{"formula": "lithium metathiogermanate (Li2GeS3)", "sg": "Imm2", "xc": "PET-MAD-S 1.6 (machine-learned potential)", "mean atomic volume [Å^3/atom]": 20}
{"formula": "Ba2SrAg", "sg": "Pnma", "xc": "MACE-MPA-0 (machine-learned potential)", "mean atomic volume [Å^3/atom]": 47}
{"formula": "PdPb4", "sg": "Ccce", "xc": "DFT (PBEsol)", "mean atomic volume [Å^3/atom]": 27}
{"formula": "Cd6S2SeTe3", "sg": "Cm", "xc": "r2SCAN meta-GGA", "mean atomic volume [Å^3/atom]": 31}